Task: estimate the r2SCAN meta-GGA result for Cs2MnS4 in Iba2.
Answer: net magnetization 0.0 μB/atom

Q: What does DFT (PBE) give for rhombohedral Ba₂BiLuO₆ in R-3?
A: The net magnetization is 0.0 μB/atom.

Q: What does r2SCAN+rVV10 give for cubic Hg₃I₂Te₂ in I2₁3?
A: The net magnetization is 0.0 μB/atom.

Q: What does r2SCAN meta-GGA give for cubic Ga₃Li₃Ni₂ in Pn-3m?
A: The net magnetization is 0.0 μB/atom.

Q: What does r2SCAN+rVV10 give for tetragonal Pd₂Rh₄Sr₃Zn₆ in I4/mmm?
A: The net magnetization is 0.0 μB/atom.

Q: What does rev-vdW-DF2 give for monoclinic K₂S₃Zr in P2₁/m?
A: The net magnetization is 0.0 μB/atom.

Task: estimate the optB86b-vdW result for monoclinic BrPaSe₂ in P2₁/m.
Answer: net magnetization 0.0 μB/atom

Task: estimate the r2SCAN meta-GGA result for orthorhombic CdHf₄In₂ in Cmmm.
Answer: net magnetization 0.0 μB/atom

Task: estimate the DFT (PBE) result for orthorhombic DyMg₇ in Pmmn (remark: 4f moments left out).
Answer: net magnetization 0.0 μB/atom

Q: What does DFT (PBE) give for C16 NiZr₂ in I4/mcm?
A: The net magnetization is 0.0 μB/atom.

Q: What does r2SCAN meta-GGA give for EuIrSi in I41md?
A: The net magnetization is 0.0 μB/atom.

Task: estimate the r2SCAN meta-GGA result for Lu3RhO6 in R-3.
Answer: net magnetization 0.0 μB/atom

Task: estimate the r2SCAN meta-GGA result for monoclinic BiO₆TaU in Pc (remark: the magnetic order is undecided).
Answer: net magnetization 0.2 μB/atom

Q: What does r2SCAN meta-GGA give for triclinic F₇IrRb in P-1?
A: The net magnetization is 0.3 μB/atom.

Task: estimate the r2SCAN+rVV10 result for orthorhombic Cd₃CsTe₄Tl in Ima2.
Answer: net magnetization 0.0 μB/atom

Task: estimate the r2SCAN meta-GGA result for monoclinic B₄CuLi₂O₁₀Pb₂ in C2/c (remark: the magnetic order is undecided).
Answer: net magnetization 0.0 μB/atom

Q: What does r2SCAN meta-GGA give for ScMgAl in Cmmm?
A: The net magnetization is 0.0 μB/atom.

Task: estimate the r2SCAN meta-GGA result for tetragonal Mg₂CoH₅ (dimagnesium cobalt pentahydride) in I4mm.
Answer: net magnetization 0.0 μB/atom

Q: What does r2SCAN+rVV10 give for orthorhombic Cu₂KSe₄Ta in Ama2?
A: The net magnetization is 0.0 μB/atom.

Q: What does DFT (PBE) give for hexagonal CrI₃Rb in P6₃/mmc?
A: The net magnetization is 0.8 μB/atom.

Task: estimate the r2SCAN+rVV10 result for tetragonal CsI₂Rb in P4/mmm.
Answer: net magnetization 0.0 μB/atom

Task: estimate the r2SCAN+rVV10 result for ZnIn4P4S in R3m.
Answer: net magnetization 0.0 μB/atom

Q: What does r2SCAN meta-GGA give for hexagonal Al₃CuHf₃Pd₂ in P-62m?
A: The net magnetization is 0.0 μB/atom.

Q: What does r2SCAN meta-GGA give for trigonal LiN₂Ta in P3m1?
A: The net magnetization is 0.0 μB/atom.

Q: What does DFT (PBE) give for monoclinic Nb₃Ni₅Sb₅ in C2?
A: The net magnetization is 0.0 μB/atom.

Task: estimate the DFT (PBE) result for monoclinic Na₃NbO₄ (trisodium niobate) in P2/c.
Answer: net magnetization 0.0 μB/atom

Q: What does r2SCAN+rVV10 give for tetragonal BrHeLaO in P4/nmm?
A: The net magnetization is 0.0 μB/atom.

Q: What does DFT (PBE) give for cubic AuLi₂Tl in F-43m?
A: The net magnetization is 0.0 μB/atom.

Q: What does DFT (PBE) give for tetragonal IO₄PrSb₂ in P4/mmm (remark: 4f moments left out)?
A: The net magnetization is 0.0 μB/atom.

Task: estimate the DFT (PBEsol) result for orthorhombic F₃LiMg in Pnma.
Answer: net magnetization 0.0 μB/atom

Task: estimate the r2SCAN+U result for monoclinic Fe₂Na₃O₆Tl in C2/m.
Answer: net magnetization 0.0 μB/atom

Task: estimate the r2SCAN+D4 result for monoclinic I₅Te₈Y₇ in Cm.
Answer: net magnetization 0.0 μB/atom